DFT results

At the mBEEF level, Ti3MoGe2 [P4/mmm, no. 123] shows an energy of formation of -0.44 eV per atom. In the lab, MgSO4 (phase not stated) shows a formation enthalpy of -1278 kJ/mol (298 K). At the RPA@r²SCAN level, MgSO4 [I-4] shows an energy of formation of -2.07 eV per atom.